First-principles data

SrV2O5 (Pmmn) | r2SCAN+rVV10 | elongation of the Wulff polyhedron 1.152 | Wulff shape flatness 1.04 | percentage area of the main crystallographic form in the equilibrium habit 36 % | weighted surface energy γ̄ (Wulff shape) 1.05 J m⁻² | energy of formation of a 5 nm nanocrystal -2.841 eV/atom | sphericity of the Wulff shape 0.91
Nb3Se2 (I4/mmm) | r2SCAN+D4 | elongation of the Wulff polyhedron 1 | Wulff shape flatness 6.29 | percentage area of the main crystallographic form in the equilibrium habit 74 % | weighted surface energy γ̄ (Wulff shape) 0.44 J m⁻² | energy of formation of a 5 nm nanocrystal -0.613 eV/atom | sphericity of the Wulff shape 0.57
SrRh2As2 (I4/mmm) | r²SCAN | elongation of the Wulff polyhedron 1 | Wulff shape flatness 1.41 | percentage area of the main crystallographic form in the equilibrium habit 51 % | weighted surface energy γ̄ (Wulff shape) 0.74 J m⁻² | energy of formation of a 5 nm nanocrystal -0.776 eV/atom | sphericity of the Wulff shape 0.92
fluorite-type CoSi2 (Fm-3m) | r²SCAN | elongation of the Wulff polyhedron 1 | Wulff shape flatness 1 | percentage area of the main crystallographic form in the equilibrium habit 62 % | weighted surface energy γ̄ (Wulff shape) 1.77 J m⁻² | energy of formation of a 5 nm nanocrystal -0.219 eV/atom | sphericity of the Wulff shape 0.91
NdNiSnH (Pnma) | r2SCAN+rVV10 | elongation of the Wulff polyhedron 1.06 | Wulff shape flatness 1.001 | percentage area of the main crystallographic form in the equilibrium habit 25 % | weighted surface energy γ̄ (Wulff shape) 1.33 J m⁻² | energy of formation of a 5 nm nanocrystal -0.504 eV/atom | sphericity of the Wulff shape 0.96
Ru2O5 (C2/c) | r²SCAN | elongation of the Wulff polyhedron 1.03 | Wulff shape flatness 1.027 | percentage area of the main crystallographic form in the equilibrium habit 22 % | weighted surface energy γ̄ (Wulff shape) 1.13 J m⁻² | energy of formation of a 5 nm nanocrystal -0.936 eV/atom | sphericity of the Wulff shape 0.95
Y4SnS2 (Cmcm) | r²SCAN | elongation of the Wulff polyhedron 1.15 | Wulff shape flatness 1.02 | percentage area of the main crystallographic form in the equilibrium habit 51 % | weighted surface energy γ̄ (Wulff shape) 0.898 J m⁻² | energy of formation of a 5 nm nanocrystal -1.416 eV/atom | sphericity of the Wulff shape 0.89
Co3Al2B2 (Cmmm) | r²SCAN | elongation of the Wulff polyhedron 1.09 | Wulff shape flatness 1.1 | percentage area of the main crystallographic form in the equilibrium habit 48 % | weighted surface energy γ̄ (Wulff shape) 1.853 J m⁻² | energy of formation of a 5 nm nanocrystal -0.197 eV/atom | sphericity of the Wulff shape 0.92